Simulation summary

Task: estimate the hybrid DFT (HSE06) result for Sr3Te2Se(10-10) (P-3m1) (outermost layer Sr (out of SrTe), subsurface Te (out of SrTe) and SrSe, from the bulk band edges).
Answer: electron affinity χ 0.7 eV

Q: What does r2SCAN with HSE06 band edges give for the point defect V_Cu in AgCuAl2O4 (P-6m2) (in the growth limit that most favours this defect)?
A: The formation energy with the Fermi level at midgap is 0.53 eV.

Task: estimate the DFT (r2SCAN) result for the (0001) surface of HfZrSbP (P63mc) (ending in Zr over P).
Answer: workfunction 4.0 eV

Task: estimate the DFT (r2SCAN) result for the (10-11) surface of FeCo3Ga2 (P-3m1) (ending in half a plane of Ga over 3 Co).
Answer: mean in-plane tensile surface stress 2.0 N/m